Ca/Ti co-substituted Al0.75Sc0.25N in the layered hexagonal phase, kept flat, with cation-site fractions of 8.33% and 8.33%, respectively, zero external stress, random alloy modelled by one Al28Sc12Ti4Ca4N48 SQS | r2SCAN+rVV10 | effective coordination of Al atoms 4.4 | average bond length l_av of Al 1.978 angstrom | effective coordination of Ti atoms 4.6 | average bond length l_av of Ti 1.996 angstrom | effective coordination of Sc atoms 4.8 | average bond length l_av of Sc 2.120 angstrom
In/La co-substituted AlN in the layered hexagonal phase, kept flat, with cation-site fractions of 16.7% and 16.7%, respectively, zero external stress, random alloy modelled by one Al32In8La8N48 SQS | r2SCAN+rVV10 | effective coordination of Al atoms 3.9 | average bond length l_av of Al 1.936 angstrom | effective coordination of In atoms 4.2 | average bond length l_av of In 2.178 angstrom | effective coordination of La atoms 4.4 | average bond length l_av of La 2.357 angstrom
held-flat layered hexagonal Al0.75Sc0.25N with O on the anion sublattice (6.25% of sites) and compensating vacancies on the cation sublattice (2.08% of sites), epitaxially strained to the (0001) plane of the wurtzite phase at -1% biaxial strain, single Al35Sc12N45O3 SQS | r2SCAN+rVV10 | effective coordination of Al atoms 3.3 | average bond length l_av of Al 1.818 angstrom | effective coordination of Sc atoms 4.3 | average bond length l_av of Sc 2.019 angstrom | effective coordination of N atoms 3.4 | average bond length l_av of N 1.857 angstrom
12.5 cat.% Al-doped tetragonal (P42/nmc) ZrO2 with charge-compensating vacancies on 3.12% of the oxygen sites and the dopants filling consecutive cation planes perpendicular to the c axis of the polar phase, Zr28Al4O62 supercell, cell shape and volume relaxed to zero stress | r2SCAN+rVV10 | effective coordination of Al atoms 4.1 | average bond length l_av of Al 1.808 angstrom | effective coordination of Zr atoms 6.6 | average bond length l_av of Zr 2.147 angstrom | effective coordination of O atoms 3.0 | average bond length l_av of O 2.082 angstrom
zinc blende AlN co-doped with 4.17% Sr and 4.17% Si on the cation sites, zero external stress, random alloy modelled by one Al44Sr2Si2N48 SQS | r2SCAN+rVV10 | effective coordination of Al atoms 4.0 | average bond length l_av of Al 1.896 angstrom | effective coordination of Si atoms 4.0 | average bond length l_av of Si 1.780 angstrom | effective coordination of Sr atoms 4.0 | average bond length l_av of Sr 2.308 angstrom
zinc blende AlN co-doped with 12.5% B and 12.5% Gd on the cation sites, zero external stress, random alloy modelled by one Al36B6Gd6N48 SQS | r2SCAN+rVV10 | effective coordination of Al atoms 3.9 | average bond length l_av of Al 1.899 angstrom | effective coordination of Gd atoms 4.1 | average bond length l_av of Gd 2.252 angstrom | effective coordination of B atoms 3.1 | average bond length l_av of B 1.531 angstrom
beryllium and zirconium co-doped AlN, rocksalt phase, at 16.7% and 16.7% of the cation sites, respectively, zero external stress, random alloy modelled by one Al32Be8Zr8N48 SQS | r2SCAN+rVV10 | effective coordination of Al atoms 5.7 | average bond length l_av of Al 2.034 angstrom | effective coordination of Zr atoms 5.6 | average bond length l_av of Zr 2.154 angstrom | effective coordination of Be atoms 3.1 | average bond length l_av of Be 1.755 angstrom
layered hexagonal (held flat) AlN with In on 16.7% of the cation sites and Gd on 16.7% of the cation sites, stress-free, one quasi-random Al32In8Gd8N48 cell | r2SCAN+rVV10 | effective coordination of Al atoms 4.0 | average bond length l_av of Al 1.957 angstrom | effective coordination of In atoms 4.5 | average bond length l_av of In 2.177 angstrom | effective coordination of Gd atoms 4.7 | average bond length l_av of Gd 2.265 angstrom
Mg/Zr co-substituted AlN in the layered hexagonal phase, kept flat, with cation-site fractions of 16.7% and 16.7%, respectively, epitaxially strained to the (0001) plane of the wurtzite phase at +2% biaxial strain, single Al32Mg8Zr8N48 SQS | r2SCAN+rVV10 | effective coordination of Al atoms 3.9 | average bond length l_av of Al 1.900 angstrom | effective coordination of Mg atoms 4.3 | average bond length l_av of Mg 2.048 angstrom | effective coordination of Zr atoms 4.5 | average bond length l_av of Zr 2.069 angstrom
Ca/Hf co-substituted Al0.75Sc0.25N in the layered hexagonal phase, kept flat, with cation-site fractions of 8.33% and 8.33%, respectively, zero external stress, random alloy modelled by one Al28Sc12Hf4Ca4N48 SQS | r2SCAN+rVV10 | effective coordination of Al atoms 4.4 | average bond length l_av of Al 1.981 angstrom | effective coordination of Hf atoms 4.8 | average bond length l_av of Hf 2.095 angstrom | effective coordination of Sc atoms 4.8 | average bond length l_av of Sc 2.124 angstrom
Al0.67Sc0.33N in the zinc blende structure with titanium occupying 8.33% of the cation sites and carbon 8.33% of the anion sites, zero external stress, random alloy modelled by one Al28Sc16Ti4C4N44 SQS | r2SCAN+rVV10 | effective coordination of Al atoms 4.0 | average bond length l_av of Al 1.922 angstrom | effective coordination of Sc atoms 4.0 | average bond length l_av of Sc 2.081 angstrom | effective coordination of Ti atoms 4.0 | average bond length l_av of Ti 1.961 angstrom
Mg/Hf co-substituted AlN in the layered hexagonal phase, kept flat, with cation-site fractions of 8.33% and 8.33%, respectively, epitaxially strained to the (0001) plane of the wurtzite phase at +1% biaxial strain, single Al40Mg4Hf4N48 SQS | r2SCAN+rVV10 | effective coordination of Al atoms 3.7 | average bond length l_av of Al 1.861 angstrom | effective coordination of Mg atoms 4.3 | average bond length l_av of Mg 2.009 angstrom | effective coordination of Hf atoms 4.4 | average bond length l_av of Hf 2.026 angstrom